Crystal, Space group, System, Functional, Remark, Formation energy [eV atom⁻¹]
NbPt2Co, P4/mmm, -, SCAN+rVV10, -, -0.58
Zr2Fe8SiGe3, Amm2, ferromagnetic, LDA, doubtful: it includes the strain energy of another functional's geometry, -0.38